Calculated properties

## SiO2(101) (α-cristobalite, 4.9 single silanols/nm²), gain peak (mostly the O-H stretch of OH bonded to Hf) in the infrared difference spectrum (after less before, reacting groups only, field normal to the surface, 20 cm-1 line width) of the step O-Hf(OMe)3* + H2O → O-Hf(OH)(OMe)2* + MeOH (earlier: Hf(OMe)4 monomer binds at O-H and loses OMe as MeOH), slab model with a cell area of 1.6 nm²
r2SCAN+rVV10 results
remark: such values missed their lab check in r2SCAN+rVV10; the product may have lower forms
harmonic frequency: 3814 cm^-1

## Ti substituting for Al at the coincidence interface of NiAl(110) with Ru(0001), substituting on the most compressed Al site, one solute atom per 0.93 nm², matched at 8:15 surface cells, rotated by 30°, Ru strained by -0.2% and -2.2%
r2SCAN results
remark: not checked against measurements; an idealized interface, with no sites tried inside the Ru
segregation energy relative to a substitutional site in bulk NiAl (negative = favorable segregation): -0.03 eV

## Σ = 5 (310) symmetric tilt boundary about [001] in fcc copper decorated with substitutional germanium, uniaxial tensile strain along the GB normal at 0 K with fixed transverse dimensions, one germanium atom per 0.20 nm² of GB, bicrystal of 40 sites, 3.6 Å wide at its narrowest, 12 Å between GBs
r2SCAN results
remark: not checked against measurements; usually a few % past an instability
ideal strength in tension, taken as the highest normal stress: 13.8 GPa

## reaction Rh(MeCp)(chd)* → Rh(MeCp)* + chd* on Rh(211) precovered with 7.9 O per nm², 1.78 nm² cell, chd: 1,3-cyclohexadiene
rev-vdW-DF2 results
remark: this method missed its lab check on clean surfaces' barriers; the barrier may be too high, as the path starts above the reactants' lowest state; the surface itself rearranges; the layer rearranges into a higher form than its reference, and a lower one may exist
TS energy vs. gas-phase reactant: -0.26 eV

## gas-phase reaction ScBr3 → ScBr2 + Br
a collision-limit estimate on CCSD(T)//PBE0-D3(BJ) results
remark: not checked against measurements; the program warned about an electronic state
log10 k_∞ (s⁻¹), upper bound, 200 °C: -33.4

## amorphous gallium-zinc oxide (2:1 Ga:Zn), Ga atom (bonded to 4 O at 1.83 to 1.86 Å), no defects, quench #4
r2SCAN results
remark: such values missed their lab check; a learned potential made the glass
⁷¹Ga quadrupole coupling C_Q (eQV_zz/h): -12.6 MHz
asymmetry parameter of the nuclear quadrupole interaction: 0.72

## the reaction N2O* → NO* + N* on Mo(110) precovered with 2.7 CH2CHCH2 per nm², 1.12 nm² cell
optB88-vdW//rev-vdW-DF2 results
remark: the same calculation in rev-vdW-DF2 missed its lab check on clean surfaces' barriers; an adsorbed state may be short-lived; it may split as it lands
E_a from the adsorbed reactant: 0.52 eV

## alpha-alumina (R-3c), H–Ca complex (H_i–Ca_Al), charge -1, spin 1/2, about C1 symmetry, nucleus: Ca with 6 O at 2.07 to 2.29 Å, part of the defect, 2.71 Å from the atom with the most spin
HSE06 results
remark: this charge is never the stable one; the isotropic part lacks core polarization
smallest-magnitude principal value of the ⁴³Ca hyperfine tensor: 1.09 MHz
intermediate-magnitude principal value of the ⁴³Ca hyperfine tensor: 1.44 MHz
⁴³Ca principal hyperfine constant A_3 (largest in magnitude): 1.47 MHz

## titanium nitride (TiN) (Fm-3m), ordered C-for-N substitution (1 per 8 N sites), neutral Ti8N7C cell of symmetry Fm-3m, in tension along [100], other stresses relaxed
r2SCAN results
dilatation at 1% applied strain in tension: 0.6 %
dilatation at 2.5% applied strain in tension: 1.6 %
dilatation at 5% applied strain in tension: 3.3 %
dilatation at 7.5% applied strain in tension: 4.9 %
dilatation at 10% applied strain in tension: 6.6 %
dilatation at 12.5% applied strain in tension: 8.3 %

## asymmetric-dimer Si0.5Ge0.5(100)-p(2×2) dosed from the pristine state to 13.1 adsorbed O per nm², removal of one surface atom as Si(g), in-plane supercell area: 1.23 nm2
rev-vdW-DF2//r2SCAN+rVV10 results
remark: not checked against measurements; a rebuilt layer, which a real surface needn't reach; an upper bound; one random arrangement of the alloy
E_removal (easiest site found, any ligands from the surface): 6.28 eV

## gas-phase formation of BCl(OCH3)2 and HCl from BCl2OCH3 and CH3OH by protonolysis
ωB97X-D3(BJ) results
bond length r(B–Cl) (reactant 1, reacting bond): 1.76 Å
MBO(B–Cl) for the reacting bond in the first reactant: 1.24
Hirshfeld partial charge on the B atom of the first reactant: 0.21 e
H–O interatomic distance for the bond undergoing reaction in the second reactant: 0.96 Å
Mayer bond order of the reacting H-O bond in the second reactant: 0.98

## InAs (110) surface, no adsorbates, etch step *InBr2 + Br2(g) → *InBr2-Br + Br (on 1 As), where Br is shared with In (Br2 splitting its Br-Br bond; once the site has reacted with 2 Br2), in-plane supercell area: 1.57 nm2
rev-vdW-DF2//r2SCAN+rVV10 results
remark: not checked against measurements
reaction energy referenced to the separated reactants: -2.73 eV